First-principles data

Formula, Case, Theory, Remark, Stable charge across the gap of InAs [e]
an As vacancy near the interface of Al2O3 on In-terminated InAs(001), "5.1 Å into the InAs from interface 1, the upper cation-terminated (001) face of InAs against Al2O3, at a site bonded to 4 In", HISS, one site in one model; shallow levels aren't counted, 1